Simulation summary

We ran r2SCAN on monoclinic Y2RuSi2 (space group C2/m) and found that its volume is 19.8 Å³ per atom.

When tetragonal SrSnF4 (space group P4/nmm) is calculated with HSE06, the calculated band gap is 4.29 eV.

When Ta3Os (space group Pm-3n) is calculated with PBE, the calculated band gap is 0.00 eV.

We ran r2SCAN+rVV10 on Ba2BiO3I (space group P21/m) and found that its volume is 25.9 Å³ per atom.

We ran r2SCAN on Ta3Os3BeSi2 (space group P-62m) and found that its density is 15.32 g/cm³, its energy above competing phases is 45 meV/atom, its cohesive energy is 7.37 eV/atom and its states at Fermi level is 0.38 per eV per atom.

We ran r2SCAN+D4 on triclinic LiOH·3H2O (space group P1) and found that its density is 1.58 g/cm³.

We ran PBEsol on cubic HfVMn2 (space group Fm-3m) and found that its density is 10.63 g/cm³ and its states at Fermi level is 0.69 per eV per atom.

We ran r2SCAN on tetragonal LaMn2Ge2 (space group I4/mmm) and found that its volume is 19.8 Å³ per atom.

When rhombohedral TlCuF6 (space group R-3) is calculated with r2SCAN+rVV10, the formation energy is -1.85 eV per atom.

When orthorhombic SiH3Br (space group Cmc2_1) is calculated with rev-vdW-DF2, the volume is 17.2 Å³ per atom.

When K2MgFeF6 (space group Immm) is calculated with r2SCAN+U (remark: the magnetic order is undecided), the largest atomic moment is 3.49 μB, the magnetisation is 0.00 T and the lead of parallel spins over the best other order is 0.0 meV per magnetic atom.

When SrPtSb-type BaPtAs (spin polarization neglected) is calculated with r2SCAN+rVV10, the shear modulus is 32 GPa and the Young's modulus is 84 GPa.